Computed values

Within PBEsol ΔSCF on r2SCAN+rVV10 geometries, a surface Ga atom (bonded to 3 O, and to N of the adsorbate; 1.2 Å below the adsorbate-free surface's top heavy atom) beside the adsorbed product of the step O-Ti(NMe2)3* + H2O → O-Ti(NMe2)2(OH)* + HNMe2 (earlier: Ti(NMe2)4 binds at O-H and loses NMe2 as HNMe2) on a-InGaZnO4 with OH coverage of 6.9 nm⁻² (coverage 0.86 × 10¹⁴ cm⁻²) (remark: its lab check passed, but had no case like this; one small patch, and a learned potential made the glass; the surface is metastable, as it has a lower form; the product may have lower forms) is found to have a core-level Ga 2p3/2 binding-energy shift (relative to the substrate's own line) of 0.26 eV.

A surface Ga atom (bonded to H and 3 N; 0.1 Å below the adsorbate-free surface's top heavy atom) beside reacted B2H6 (rearranged) on clean (10-10)-oriented GaN surface (coverage 1.01 × 10¹⁴ cm⁻²) was studied in PBEsol ΔSCF on r2SCAN+rVV10 geometries (remark: its lab check passed, but had no case like this; other products may be lower), where its core-level Ga 2p3/2 binding-energy shift (relative to the substrate's own line) equals 0.86 eV.

Within PBEsol ΔSCF on r2SCAN+rVV10 geometries, a Ga atom (in C4H10GaO3; bonded to O and C, and to 2 O of the surface) of the adsorbed product of the step O-GaEt2* + O3 → O-GaEt(OOOEt)* (earlier: GaEt3 binds at O-H and loses Et as C2H6) on (101) surface of α-cristobalite SiO2 with a single-silanol density of 4.9 nm⁻² (coverage 0.61 × 10¹⁴ cm⁻²) (remark: not checked against measurements; the product may have lower forms) is found to have a core-level Ga 2p3/2 binding-energy shift (relative to Ga bonded to 3 C in gaseous GaEt3) of 0.50 eV.

Within RPBE ΔSCF on r2SCAN+rVV10 geometries, a Ga atom (in C2H5Ga; bonded to C, and to 3 Pt of the surface) of reacted GaEt3 (split into C2H5Ga (on Pt) and 2 × C2H5 (on Pt)) on Pt(111) (clean surface) (coverage 0.94 × 10¹⁴ cm⁻²) (remark: not checked against measurements; other products may be lower) is found to have a core-level Ga 2p3/2 binding-energy shift (relative to Ga bonded to 3 C in gaseous GaEt3, after adding the adsorbate-free surface's work function) of -0.85 eV.

A Ga atom (bonded to 3 C, and to As of the surface) of intact adsorbed GaEt3 on clean (110)-oriented GaAs surface (coverage 0.74 × 10¹⁴ cm⁻²) was studied in HSE06 ΔSCF on r2SCAN+rVV10 geometries (remark: not checked against measurements; at best metastable, as a reacted form is lower), where its core-level Ga 2p3/2 binding-energy shift (relative to Ga bonded to 3 C in gaseous GaEt3) equals -1.95 eV.

Within HSE06 ΔSCF on r2SCAN+rVV10 geometries, a surface Ga atom (bonded to 3 O, and to C of the adsorbate; 0.1 Å above the adsorbate-free surface's top heavy atom; one of 2 alike) beside reacted AlMe3 (split into C2H6Al (on Ga and O) and CH3 (on Ga)) on bare (010) β-Ga2O3 (coverage 0.73 × 10¹⁴ cm⁻²) (remark: its lab check passed, but had no case like this; the surface is metastable, as it has a lower form; other products may be lower) is found to have a core-level Ga 2p3/2 binding-energy shift (relative to the substrate's own line) of -0.31 eV.